Computed values

C11H9F3RuS (P-1) by r²SCAN+rVV10 => electron effective mass 10.00 electron masses
MgNiSi (I4/mmm) by r²SCAN => formation energy -0.38 eV per atom